1. Sc2Co2Sn [P4/mbm, no. 127]: r2SCAN meta-GGA formation energy -0.4 eV/atom
2. CeTaC2 [Pnma, no. 62]: r2SCAN meta-GGA formation energy -0.6 eV/atom
3. DyHoErYO6 [Ibca, no. 73]: r2SCAN meta-GGA formation energy -3.9 eV/atom
4. InBrCl2 [Cccm, no. 66]: r2SCAN+rVV10 formation energy -1.3 eV/atom
5. Ta3CuC2S2 [R-3m, no. 166]: r2SCAN meta-GGA formation energy -0.7 eV/atom
6. Ruddlesden-Popper Ba2ZrO4: r2SCAN meta-GGA formation energy -3.4 eV/atom
7. TiZnSb [P4/nmm]: r2SCAN meta-GGA formation energy -0.2 eV/atom
8. Mg3V7C8 [I4/m, no. 87]: r2SCAN meta-GGA formation energy -0.3 eV/atom
9. RbBa2Sr2Ca2H5S4 [I4/mmm, no. 139]: r2SCAN meta-GGA formation energy -1.4 eV/atom
10. Fe13Ir3 [P4/mmm]: r2SCAN meta-GGA formation energy -0.1 eV/atom
11. TlDy4In3Se8 [P-6m2, no. 187]: r2SCAN+rVV10 formation energy -1.5 eV/atom
12. Ca5Sc2O8 [C2/m, no. 12]: PBE0 formation energy -3.2 eV/atom